First-principles data

SnO₂(110) (rutile, initially clean) + 4.7 HBr(ads) per nm² (1.29 nm² supercell) was studied in r2SCAN+rVV10 (remark: from a provisional projection; sensitive to the slab's thickness), where its average ICOHP of the Br-Sn bonds for added Br coordinated to 1 Sn equals -4.30 eV and its mean ICOBI per Br–Sn bond, added Br with 1 Sn neighbours equals 0.64.